the gas-phase reaction V(NtBu)(OH)3 → V(NtBu)(OH)2 + OH; a collision-limit estimate on r2SCAN-D4//PBE0-D3(BJ) (remark: not checked against measurements); log10 of an upper bound on the high-pressure rate constant in s⁻¹ (200 °C): -26.3; log10 of an upper bound on the high-pressure rate constant in s⁻¹ (300 °C): -18.3; log10 of an upper bound on the high-pressure rate constant in s⁻¹ (400 °C): -12.8
amorphous indium gallium zinc oxide with an atomic ratio of In:Ga:Zn = 3:2:1, H atom (neighbours In at 1.80 Å (which has 5 O), In at 2.36 Å (6 O); nearest O at 2.55 and 2.57 Å) at an O vacancy holding one H (charge +1; as H on metal; the missing O was bonded to 2 In and 2 Ga; nearest metals In at 2.0 Å, Ga at 2.3 Å, In at 2.3 Å, Ga at 2.4 Å and In at 2.9 Å); LAK on r2SCAN geometries (remark: such values missed their lab check, which had only other elements; a learned potential made the glass); quadrupole coupling C_Q of ²H: 0.052 MHz; field-gradient asymmetry η: 0.15
MoO2Br2 adsorbed on Mo(110) precovered with 23.2 B per nm², 1.12 nm² cell; rev-vdW-DF2; net Bader charge on the adsorbate: -0.03 e; work function change on adsorption: -0.01 eV; highest harmonic wavenumber of the adsorbate: 988 cm-1
the aqueous reaction HF + Ta(O)(OH)2(NHTa(O)(OH)2) → Ta(O)(OH)2(NH2) + Ta(O)F(OH)2, undissociated molecules at 1 mol/L in pure water, no explicit solvent; DLPNO-CCSD(T)/CBS//B3LYP-D4 plus ωB97M-V/SMD solvation (remark: checked against only a few measurements; the continuum hydrates HF too weakly); Gibbs energy of reaction at 25 °C: -83.6 kJ/mol
(La, Nb):HfO2, antipolar orthorhombic Pbca, La/(all cations) = 3.12%, Nb/(all cations) = 3.12%, stress-free, one quasi-random Hf30LaNbO64 cell; r2SCAN+rVV10; volume per cation site: 33.18 Å³
amorphous InGaZnO4 (cooled at 3 K/ps), O atom (neighbours Zn at 2.00 Å (which has 4 O), In at 2.02 Å (5 O), In at 2.11 Å (6 O); 2.62 Å from the defect) at an O vacancy holding two H (charge 0; as two H on metals; the missing O was bonded to 2 In and 1 Ga; nearest metals Ga at 1.9 Å, In at 2.0 Å, In at 2.5 Å, Zn at 3.1 Å and Ga at 3.4 Å); r2SCAN (remark: such values missed their lab check; a learned potential made the glass); quadrupole coupling C_Q of ¹⁷O: 5.83 MHz; field-gradient asymmetry η: 0.53
silanol-terminated SiO2 (α-cristobalite, (101) face) with 4.9 single ≡Si–OH sites per nm², Cl atom (in C2H5Cl3Mo; bonded to Mo; accepting an H bond from O) of the adsorbed product of the step O-MoCl4* + BEt3 → O-MoEtCl3* + BEt2Cl (earlier: MoCl5 binds at O-H and loses Cl as HCl), coverage 0.61 per nm²; PBEsol ΔSCF on r2SCAN+rVV10 geometries (remark: its lab check passed, but had no case like this; the product may have lower forms); core-level Cl 2p3/2 binding energy (from the vacuum level of the adsorbate-free surface, calibrated to one measured line): 205.23 eV
gaseous LaCl2I, name: dichloroiodolanthanum; ωB97M-V//ωB97X-D3(BJ); I 5p share of the orbital emptied by vertical ionization: 91 %; La 5d share of the orbital emptied by vertical ionization: 4 %; root-mean-square radius of the orbital emptied by vertical ionization: 1.7 Å
clean CoSi2(111) surface with Si–Co–Si trilayer termination, surface Co atom (bonded to 7 Si, and to Si of the adsorbate; 0.5 Å below the adsorbate-free surface's top heavy atom) beside reacted SiH2(NEt2)2 (split into C8H21N2Si (on Co and Si) and H (on Co)), coverage 0.91 per nm²; PBEsol ΔSCF on r2SCAN+rVV10 geometries (remark: its lab check passed, but had no case like this; its calibration, in a metal, may not carry over; other products may be lower); core-level Co 2p3/2 binding energy (from the Fermi level, calibrated to one measured line): 778.88 eV
gas-phase reaction Zr(iBu)(OMe)3 → Zr(OMe)3 + iBu; a collision-limit estimate on ωB97M-V//PBE0-D3(BJ) (remark: not checked against measurements); log10 of an upper bound on the high-pressure rate constant in s⁻¹ (200 °C): -11.2; log10 of an upper bound on the high-pressure rate constant in s⁻¹ (300 °C): -5.7; log10 of an upper bound on the high-pressure rate constant in s⁻¹ (400 °C): -1.8
gas-phase DI channel e⁻ + F3NO → 2e⁻ + NF3⁺ + O; r2SCAN-D4//ωB97X-D3(BJ) (remark: not checked against measurements); thermochemical threshold energy at 0 K: 15.56 eV
isolated Ta atom on defective free-standing ML 1T-ZrS2 (one V_S, upper S sublayer); r2SCAN+rVV10 (remark: this method missed its lab check; may not be converged); energy relative to the free atom (at the transition state for passing through): -3.99 eV; energy relative to bulk Ta (at the transition state for passing through): 4.32 eV; energy relative to an adatom on the pristine sheet (at the transition state for passing through): 1.80 eV
hydrogenated amorphous silicon, with 10% H (modelled as H12Si108), reaction Si-Si + NH3 → Si-NH2 + H-Si of one molecule with one Si-Si bond, at one 2.45 Å bond picked for a low product, with the attacked Si bonded to 1 H and 3 Si, and the leaving Si to 4 Si at angles of 109°, 119° and 122° to the bond; PBE0-D3(BJ) on r2SCAN+rVV10 geometries (remark: barely checked against measurements; a learned potential made the glass; other bonds change too; probably about 0.2 eV too low, to judge by coupled cluster on molecules; the highest of 2 saddles; includes the molecule's move from another atom, where it may react more easily); activation barrier (from the molecule's lowest state beside the bond): 1.73 eV
substitution step from [Hf(OH)4(H2O)2] + C2H4O3 to [Hf(C2H2O3)(OH)2(H2O)3] + H2O in water, ligand, in any protonation state: glycolate; PBE0-D3(BJ)/SMD//B3LYP-D4 with no outer waters (remark: not checked against measurements, and ωB97M-V/SMD's mean absolute error on binding constants is 8.1 log units); log10 of the equilibrium constant at 25 °C: 5.0
the reaction ZnCl* + H* → Zn* + HCl* on Co(0001); rev-vdW-DF2 (remark: this method missed its lab check; probably too high; only an estimate, as no saddle converged); activation barrier from the separately adsorbed reactants: 1.72 eV
freestanding (011)-oriented monoclinic HfO2 (P21/c) thin film with a thickness of 8 cation layers, with 1 H2O taken up on each face per 37 Å² cell; r2SCAN+rVV10 (remark: not checked against measurements); mean cation Bader charge in cation layer 1 (counted from the surface, mean of both faces): 2.64 e; mean cation Bader charge in cation layer 2 (counted from the surface, mean of both faces): 2.65 e; mean cation Bader charge in cation layer 3 (counted from the surface, mean of both faces): 2.65 e; mean cation Bader charge in cation layer 4 (counted from the surface, mean of both faces): 2.65 e